DFT results

formula & space group & case & theory & result & lab value \\
\hline
KBe$_2$BO$_3$F$_2$ & R32, rhombohedral & biaxial ε$_∥$ = -1.5%, (10$\bar{1}$0) plane & r2SCAN+D3(BJ) & average electronic part of the relative permittivity 2.167; zero-frequency electronic refractive index (directional average) 1.472 & unstrained KBe2BO3F2 (R32): refractive index = 1.479 (single crystal, at 589.3 nm, in the basal plane) \\
PbSeS & Pmn2$_1$, orthorhombic & - & PBEsol & V/N 29.0 A^3/atom & - \\
NaScCdH₆ (sodium scandium cadmium hydride) & P6̄ & - & BLYP & wavenumber of the lowest-lying optical phonon at the Brillouin zone centre (negative if imaginary) 56.39 1/cm & - \\
delafossite silver aluminate & R$\bar{3}$m, rhombohedral & P = 12 GPa & PBEsol & incompressibility 224 GPa & - \\
Sr4SSe3 & Pmmm & - & rMS-RPBEl & calculated band-gap energy 2.76 eV & - \\
Ti3RhAl3Sn2 & P-62m & on the lattice of Sc3RhAl3Sn2 & r2SCAN+D3(BJ) & calculated band-gap energy 0.00 eV & - \\
Ga$_2$Sb & P6$_3$/mmc, hexagonal & [0001] axis strained uniaxially by +1.2% & r2SCAN & unit-cell edge length a 5.017 Å; c lattice constant 6.085 Å; mass per unit volume 6.540 g/cc; average nearest-neighbor distance ⟨d$_{NN}$⟩ 2.945 Å; minimum distance from Ga to its nearest neighbors 2.897 Å; largest Ga–ligand distance in the first coordination shell 3.272 Å & - \\
Na2ScSbS4 & P2/m & - & MACE-MPA-0 (machine-learned potential) & wavenumber of the lowest-lying optical phonon at the Brillouin zone centre (negative if imaginary) 73.70 1/cm & - \\
NbNi4Al5 & P4/mmm & - & PBEsol & intrinsic resistivity at 300 K 12.8 μΩ cm & - \\
Al$_2$In$_2$P$_2$AsSb & P1, triclinic & - & HSE06 & Al–neighbour distance averaged over the 4 closest atoms 2.471 Å & - \\
V2AlC MAX phase & P63/mmc & -1.5% biaxial strain in the (11-20) plane, other dimensions held & PBEsol & DOS within ~0.2 eV of E$_F$ 0.527 states/eV per atom; strain energy 7.894 meV atom⁻¹; average of the two in-plane principal stresses (tension taken as positive) -7.459 GPa & - \\
Be$_4$SO$_3$ & Amm2, orthorhombic & - & r2SCAN & conduction-band effective mass 0.50 m₀ & - \\